{"compound": "amorphous SiO2 terminated with free OH groups at 1.4 per nm²", "system": "etch step (*O)3SiF + HF(g) + HF(g) → (*O)2SiF2 + *OH + HF(g) (HF breaking the Si-O back bond, with a second HF as the proton's relay), cleavage of the 1.66 Å bond of the Si initially coordinated by F at 1.58 Å and O at 1.62, 1.64 and 1.66 Å, cell area 1.45 nm²", "method": "transition-state theory on rev-vdW-DF2//r²SCAN+rVV10", "remark": "r2SCAN+rVV10 missed its lab check on barriers; a lower adsorbed state, with the proton already passed, may exist; one patch of a glass that a learned potential made; one site of one small amorphous model; the surface is metastable, as it has a lower form", "log10 of the rate constant of crossing the barrier in s⁻¹ (from the adsorbed state, 25 °C)": -1.9, "log10 of the rate constant of crossing the barrier in s⁻¹ (from the adsorbed state, 250 °C)": 4.4, "log10 of the rate constant of crossing the barrier in s⁻¹ (from the adsorbed state, 600 °C)": 7.7}
{"compound": "H-terminated Si(100)-(2×1) with one H per dimer atom", "system": "reaction Si-H* + ZrCp(NMe2)3 → Si-Zr(C5H5)(NMe2)2* + HNMe2 (ligand exchange on a hydrogen-ended surface), surface cell area 1.18 nm²", "method": "transition-state theory on r²SCAN+rVV10", "remark": "not checked against measurements; a lower path may exist", "log10 of the rate constant of crossing the barrier in s⁻¹ (from the adsorbed state, 100 °C)": 5.4, "log10 of the rate constant of crossing the barrier in s⁻¹ (from the adsorbed state, 200 °C)": 6.9, "log10 of the rate constant of crossing the barrier in s⁻¹ (from the adsorbed state, 300 °C)": 7.8, "log10 of the rate constant of crossing the barrier in s⁻¹ (from the adsorbed state, 400 °C)": 8.5}
{"compound": "Si(001)-2x1:H", "system": "reaction Si3H8(g) + H* → Si2H5* + SiH4(g) (exchange with a surface group; the molecule's Si atom gives one of its own H atoms to the leaving group, and takes the surface's) at a surface Ge atom next to Ge, surface cell area 2.36 nm²", "method": "transition-state theory on rev-vdW-DF2//r²SCAN+rVV10", "remark": "not checked against measurements", "log10 of the rate constant of crossing the barrier in s⁻¹ (from the adsorbed state, 800 °C)": 4.9, "log10 of the rate constant of crossing the barrier in s⁻¹ (from the adsorbed state, 1000 °C)": 6.1}